Calculated properties

At the DD-RSH-CAM level, Mo_i in alpha-quartz GeO2 (remark: a lower state may be missing; less sure for a partly filled d or f shell; the host's gap may be too wide; this method missed its lab check) shows a transition level above valence band (+5/+4) of 2.55 eV, a transition level below conduction band (+5/+4) of 6.12 eV, a transition level above valence band (+4/+3) of 4.25 eV, a transition level below conduction band (+4/+3) of 4.42 eV, a transition level above valence band (+3/+1) of 4.76 eV and a transition level below conduction band (+3/+1) of 3.91 eV.

At the dielectric-dependent range-separated hybrid r2SCAN level, free-standing 1T-SnS2 monolayer with Se at the S site (remark: one charge is never the lowest in HSE06 (negative U); a charge is only barely stable; such values missed their lab check) shows a transition level above valence band (+2/+1) of 0.83 eV, a transition level below conduction band (+2/+1) of 2.76 eV and a transition level relative to the vacuum level (+2/+1) of -7.20 eV.

At the r²SCAN level, Br_O in corundum (Al2O3) (net spin 1 μB at charge +2 and 0 μB at charge +1, in a metastable form at charge +1) (remark: one charge is never the lowest (negative U); this method missed its lab check) shows a transition level above valence band (+2/+1) of 0.42 eV and a transition level below conduction band (+2/+1) of 6.73 eV.

According to HSE06, interstitial B in 4H-SiC (P63mc) (net spin 0 μB at charge +3 and 1 μB at charge +2, in a metastable form at charge +3) has a transition level above valence band (+3/+2) of 0.78 eV and a transition level below conduction band (+3/+2) of 2.36 eV.

At the G0W0 from r2SCAN + r2SCAN relaxation energies level, interstitial Mo in wurtzite AlN (P63mc) (remark: a lower state may be missing; less sure for a partly filled d or f shell; the host's gap may be too narrow; not converged with the cell's size; not checked against measurements) shows a transition level above valence band (+1/0) of 3.96 eV.

According to HSE06, the (Al_Hf–N_O) defect complex in ordered Hf0.5Zr0.5O2 (Pc) (an ordered alloy, in its lowest form at each charge) (remark: the pair may not be bound; its two charges lie on unlike sites or axes; not checked against measurements) has a transition level above valence band (+1/-2) of 2.45 eV, a pressure coefficient of the transition level's height above the valence band (+1/-2) of -3 meV/GPa and a pressure coefficient of the transition level's depth below the conduction band (+1/-2) of 14 meV/GPa.

At the HSE06 level, Ge on In's site beside a vacancy of Se in free-standing monolayer InSe (remark: the defect holds the carrier little better than the perfect sheet does; such values missed their lab check) shows a transition level above valence band (+2/+1) of -0.43 eV, a transition level below conduction band (+2/+1) of 2.69 eV and a transition level relative to the vacuum level (+2/+1) of -6.86 eV.

According to r2SCAN+rVV10, O adatom on free-standing monolayer h-BN (remark: the carrier is lower when delocalised; such values missed their lab check) has a transition level above valence band (+1/0) of -1.81 eV and a transition level relative to the vacuum level (+1/0) of -7.85 eV.